r2SCAN on HSE06 geometries gives interstitial Ni in monoclinic HfO2 (space group P21/c) (charge -1, spin 1/2, about C1 symmetry, nucleus: Ni with 3 O at 1.94 to 2.14 Å and 5 Hf at 2.56 to 2.71 Å, part of the defect and with the most spin) (remark: not checked against measurements; this charge is never the stable one) a quadrupole coupling eQVzz/h of ⁶¹Ni of 21.9 MHz.